DFT results

With SevenNet-0+D3(BJ) (machine-learned potential), we obtain for beta-oxygen (O) (-1% equibiaxial strain in (0001)) (remark: doubtful: it relaxed to a cell whose proportions differ from the given one's by over 8%) a total energy per atom referenced to zero strain of 0.340 meV/atom and a mean in-plane stress (negative in compression) of -0.282 GPa.
With DFT-PBEsol, we obtain for barium dititanate (C2/m) (+1.12% [100]/[010] shear strain) a total energy per atom referenced to zero strain of 0.415 meV/atom and a τ_shear of 0.948 GPa.